Calculated properties

Task: estimate the rev-vdW-DF2 result for an antiparallel bilayer of boron phosphide on MoS2 midway between AbA Ba and AbA Cb stacking (stacking written from the bottom layer up, anion sites capitalized, lattice mismatch fully accommodated by strain) (remark: not checked against measurements; sensitive to the choice of valence shells).
Answer: energy relative to AbA Ba stacking -5.45 meV per unit cell and interlayer spacing between the facing atomic planes 3.406 Å